Pd₂CdIn₅ in Amm2, external pressure of 1 GPa by r²SCAN => atomic volume 21.1 Å3/atom
TiSiO₄ (titanium orthosilicate) in I4₁/a by QSGW => theoretical bandgap energy 5.19 eV
CdO (cadmium oxide) in Fm-3m, +0.75% strain applied along the [001] axis by r²SCAN => lowest optical phonon frequency at Γ (imaginary shown as negative) 248.8 cm^-1
KNbS₂ in P-6m2 by GGA-PBEsol => θD^el 421.1 K